BaSrAg2P2 (space group P-3m1) | r2SCAN+rVV10 | phonon free energy at 50 K: 25 meV/atom | phonon free energy at 100 K: 19 meV/atom | phonon free energy at 200 K: -5 meV/atom | phonon free energy at 298 K: -40 meV/atom | phonon free energy at 600 K: -191 meV/atom | phonon free energy at 1000 K: -452 meV/atom
KPdZrF7 (space group Pnna) | DFT-r2SCAN | phonon free energy at 50 K: 46 meV/atom | phonon free energy at 100 K: 43 meV/atom | phonon free energy at 200 K: 28 meV/atom | phonon free energy at 298 K: 4 meV/atom | phonon free energy at 600 K: -110 meV/atom | phonon free energy at 1000 K: -318 meV/atom
Cr$_3$NSn (space group P-4m2) | DFT-r2SCAN | phonon free energy at 50 K: 43 meV/atom | phonon free energy at 100 K: 41 meV/atom | phonon free energy at 200 K: 25 meV/atom | phonon free energy at 298 K: 1 meV/atom | phonon free energy at 600 K: -116 meV/atom | phonon free energy at 1000 K: -328 meV/atom
BaNd2Sc2O7 (space group P42/mnm) | DFT-r2SCAN | phonon free energy at 50 K: 56 meV/atom | phonon free energy at 100 K: 54 meV/atom | phonon free energy at 200 K: 43 meV/atom | phonon free energy at 298 K: 24 meV/atom | phonon free energy at 600 K: -73 meV/atom | phonon free energy at 1000 K: -259 meV/atom
BaRh2O6 (space group P-31m) | DFT-r2SCAN | phonon free energy at 50 K: 64 meV/atom | phonon free energy at 100 K: 61 meV/atom | phonon free energy at 200 K: 50 meV/atom | phonon free energy at 298 K: 32 meV/atom | phonon free energy at 600 K: -62 meV/atom | phonon free energy at 1000 K: -241 meV/atom
Ag$_3$O$_8$PdSc$_3$ (space group C2/m) | DFT-r2SCAN | phonon free energy at 50 K: 60 meV/atom | phonon free energy at 100 K: 58 meV/atom | phonon free energy at 200 K: 46 meV/atom | phonon free energy at 298 K: 27 meV/atom | phonon free energy at 600 K: -69 meV/atom | phonon free energy at 1000 K: -252 meV/atom
CaFeO$_7$P$_2$ (space group P-1) | r2SCAN+U | phonon free energy at 50 K: 89 meV/atom | phonon free energy at 100 K: 88 meV/atom | phonon free energy at 200 K: 80 meV/atom | phonon free energy at 298 K: 66 meV/atom | phonon free energy at 600 K: -10 meV/atom | phonon free energy at 1000 K: -161 meV/atom
BaP4O11 (space group P21/c) | DFT-r2SCAN | phonon free energy at 50 K: 96 meV/atom | phonon free energy at 100 K: 94 meV/atom | phonon free energy at 200 K: 84 meV/atom | phonon free energy at 298 K: 67 meV/atom | phonon free energy at 600 K: -13 meV/atom | phonon free energy at 1000 K: -170 meV/atom